| Compound | System | Functional | Remark | Result |
|---|---|---|---|---|
| Hf(OMe)4 adsorbed on bare Cu(111) | coverage 1.14 per nm², intact | rev-vdW-DF2 | the same calculation in r2SCAN+rVV10 missed its lab check; counts from the monomer, though the vapour can be largely dimers | binding energy to the surface (negative if bound) -0.96 eV |
| HCHO/IrAl(110) with mixed Al/Ir termination | - | RPBE//rev-vdW-DF2 | the same calculation in rev-vdW-DF2 missed its lab check | ΔE<sub>ads</sub> (negative for stable adsorption) -0.58 eV; formation energy w.r.t. CH<sub>4</sub>(g) + H<sub>2</sub>O(g) + H<sub>2</sub>(g) 1.78 eV |
| Mo(NtBu)2(NMe2)2 adsorbed on hydroxylated monoclinic ZrO2(-111), with 4.5 bridging OH per nm² | not dissociated, surface concentration 0.56E14 cm-2 | HSE06-D3//r2SCAN+rVV10 | not checked against measurements; a bond of the surface opens | binding energy to the surface (negative if bound) -2.35 eV |
| SF<sub>4</sub> on amorphous Al<sub>2</sub>O<sub>3</sub> with 7.2 OH/nm² | not dissociated, surface concentration 0.90E14 cm-2 | r2SCAN+rVV10 | not checked against measurements; partly dissociated, with a bond stretched by over 18%; one small patch, and a learned potential made the glass; the surface is metastable, as it has a lower form; at best metastable, as a reacted form is lower in r2SCAN+rVV10 | binding energy to the surface (negative if bound) -0.94 eV |
| trimethyl(pyrrolidino)silane adsorbed on α-cristobalite SiO2(101) with 2.4 OSiMe3 and 2.4 OH per nm² | not dissociated, surface concentration 0.61E14 cm-2 | RPBE-D3//r2SCAN+rVV10 | not checked against measurements; distant slab atoms move, so it may depend on the cell's size; one of several forms of this termination | binding energy to the surface (negative if bound) -0.65 eV |
| HfCl<sub>4</sub> adsorption on Ge(100)-2×1 with a single H on each atom of every dimer | not dissociated, surface concentration 0.78E14 cm-2 | rev-vdW-DF2//r2SCAN+rVV10 | not checked against measurements | binding energy to the surface (negative if bound) -0.46 eV |
| tBuNH2 adsorbed on bare Si(100), with buckled dimers (p(2×2)) | coverage 0.85 per nm², intact | RPBE-D3//r2SCAN+rVV10 | the same calculation in r2SCAN+rVV10 missed its lab check | binding energy to the surface (negative if bound) -1.59 eV |
| trisilylamine adsorbed on amorphous HfO2 with 6.7 OH per nm² | coverage 0.84 per nm², intact | r2SCAN+rVV10 | not checked against measurements; one small patch, and a learned potential made the glass | binding energy to the surface (negative if bound) -0.83 eV |